First-principles data

RhRuReGe [#216] by PBEsol → D(E) averaged from about 0.2 eV below to about 0.2 eV above EF 1.835 states/eV per atom, Fermi-surface average of vF 1.803 10⁵ m/s
W3Cr5 [P4/mmm] by PBEsol → softest optical mode frequency at q = 0 (negative if unstable) 72.80 cm-1